MgRh$_2$Zn$_2$ (100) [P4/mbm, no. 127] (10.3 Å thin film) was studied in DFT-LDA (remark: doubtful: it includes the strain energy of another functional's geometry), where its E$_{surf}$ equals 1.94 J m⁻².
Within vdW-DF-C09, the (001) surface of V11Ir [Immm] (6.2 Å film) (remark: doubtful: it includes the strain energy of another functional's geometry) is found to have an E$_{surf}$ of 3.41 J m⁻².
The (010) surface of Sc6Sb5Se [C2/m] (12.2 Å film) was studied in HSE (remark: doubtful: it includes the strain energy of another functional's geometry), where its E$_{surf}$ equals 1.13 J m⁻².
Within HSE, HgBi$_2$ (10$\bar{1}$1) [P$\bar{3}$m1, no. 164] (9.4 Å thin film) (remark: doubtful: it includes the strain energy of another functional's geometry) is found to have an E$_{surf}$ of 0.26 J m⁻².
The (110) surface of SrAgBi [F-43m] (5.0 Å film) was studied in HSE (remark: doubtful: it includes the strain energy of another functional's geometry), where its E$_{surf}$ equals 0.54 J m⁻².
Within r²SCAN, the (11-20) surface of W2Al [P-3m1] (6.6 Å film) is found to have an E$_{surf}$ of 2.66 J m⁻².
Within GGA-PBEsol, Ag$_2$Cu$_7$ (11$\bar{2}$0) [R$\bar{3}$, no. 148] (6.8 Å thin film) is found to have an E$_{surf}$ of 1.54 J m⁻².
The (101) surface of Ca5Pd4Ag [P4/mmm] (13.7 Å film) was studied in r²SCAN, where its E$_{surf}$ equals 1.18 J m⁻².
Pd$_7$Cu$_5$ (100) [C2/m, no. 12] (7.2 Å thin film) was studied in MEAM (force field) (remark: doubtful: the cells may differ in a second way, such as a distortion that only some of them made, so their differences needn't come from the stated change), where its E$_{surf}$ equals 1.26 J m⁻².
Within HSE, the (010) surface of FePdSb4 [P21/c] (12.7 Å film) (remark: doubtful: it includes the strain energy of another functional's geometry) is found to have an E$_{surf}$ of 0.60 J m⁻².
Within DFT-LDA, ZnSe (001) [P4$_2$/mnm, no. 136] (12.0 Å thin film) (remark: doubtful: it includes the strain energy of another functional's geometry) is found to have an E$_{surf}$ of 0.57 J m⁻². In experiments on ZnSe (F-43m), the surface energy is 0.6 J/m² ((110) face, fracture energy, fracture experiments).
Within r²SCAN, the (11-20) surface of MnFe2Ni [P-6m2] (3.7 Å film) (remark: doubtful) is found to have an E$_{surf}$ of 1.87 J m⁻².
Within r²SCAN, the (10-10) surface of AgAlO2 [P63/mmc] (10.0 Å film) is found to have an E$_{surf}$ of 1.04 J m⁻².
Within optPBE-vdW, Ti$_5$Mo (001) [P$\bar{1}$, no. 2] (19.8 Å thin film) (remark: doubtful: it includes the strain energy of another functional's geometry) is found to have an E$_{surf}$ of 1.86 J m⁻².
Within SevenNet-0 (machine-learned potential), BaPdO$_3$ (11$\bar{2}$0) [P6$_3$mc, no. 186] (8.5 Å thin film) is found to have an E$_{surf}$ of 0.65 J m⁻².
Within HSE, the (11-20) surface of Pd2NiAu [R-3m] (8.3 Å film) (remark: doubtful: it includes the strain energy of another functional's geometry) is found to have an E$_{surf}$ of 1.53 J m⁻².
The (11-20) surface of In2Al2BAs5 [R3m] (6.0 Å film) was studied in r2SCAN+D3(BJ)-ATM (remark: doubtful: it includes the strain energy of another functional's geometry), where its E$_{surf}$ equals 0.60 J m⁻².
Ag$_2$Al (010) [P2$_1$/m, no. 11] (8.9 Å thin film) was studied in HISS (remark: doubtful: it includes the strain energy of another functional's geometry), where its E$_{surf}$ equals 1.03 J m⁻².
Within GGA-PBEsol, TiSiO$_4$ (100) [P$\bar{4}$2$_1$m, no. 113] (8.7 Å thin film) is found to have an E$_{surf}$ of 0.83 J m⁻².
Within r²SCAN, Zr$_4$AuGaN$_2$ (11$\bar{2}$0) [P$\bar{6}$m2, no. 187] (6.5 Å thin film) is found to have an E$_{surf}$ of 1.76 J m⁻².
Within GGA-PBEsol, the (110) surface of LaCuO3 [Pbcm] (7.6 Å film) is found to have an E$_{surf}$ of 1.03 J m⁻².
Within TM, rock-salt CrN (001) [Fm$\bar{3}$m, no. 225] (18.2 Å thin film) (remark: not the ground state) is found to have an E$_{surf}$ of 1.63 J m⁻².
The (10-10) surface of MgZn2F6 [P-31m] (13.3 Å film) was studied in SevenNet-0 (machine-learned potential), where its E$_{surf}$ equals 0.65 J m⁻².
Within vdW-DF, the (001) surface of CrPdAs [Pnma] (15.1 Å film) (remark: doubtful: it includes the strain energy of another functional's geometry) is found to have an E$_{surf}$ of 1.00 J m⁻².
Within MS-B86bl, BeGeSb$_2$ (110) [I$\bar{4}$2d, no. 122] (4.1 Å thin film) (remark: doubtful: it includes the strain energy of another functional's geometry) is found to have an E$_{surf}$ of 0.56 J m⁻².
The (100) surface of Mg7Sn [I4/mmm] (4.5 Å film) was studied in HSE (remark: doubtful: it includes the strain energy of another functional's geometry), where its E$_{surf}$ equals 0.73 J m⁻².
Within GGA-PBEsol, SrCu$_3$ (11$\bar{2}$0) [P6$_3$/mmc, no. 194] (10.4 Å thin film) is found to have an E$_{surf}$ of 1.11 J m⁻².
Ti$_2$Nb (001) [I4/mmm, no. 139] (17.5 Å thin film) was studied in r2SCAN+SOC, where its E$_{surf}$ equals 1.68 J m⁻².
The (101) surface of Au5Ag4Ge [P4/mmm] (8.6 Å film) was studied in MS-B86bl (remark: doubtful: it includes the strain energy of another functional's geometry), where its E$_{surf}$ equals 0.88 J m⁻².
CoNiCu$_4$ (010) [Cm, no. 8] (3.7 Å thin film) was studied in MACE-MPA-0 (machine-learned potential), where its E$_{surf}$ equals 1.72 J m⁻².
LaY$_4$ (10$\bar{1}$1) [R$\bar{3}$m, no. 166] (9.2 Å thin film) was studied in HSE (remark: doubtful: it includes the strain energy of another functional's geometry), where its E$_{surf}$ equals 1.02 J m⁻².
V$_5$Se$_4$ (110) [I4/m, no. 87] (13.0 Å thin film) was studied in SevenNet-0 (machine-learned potential), where its E$_{surf}$ equals 0.24 J m⁻².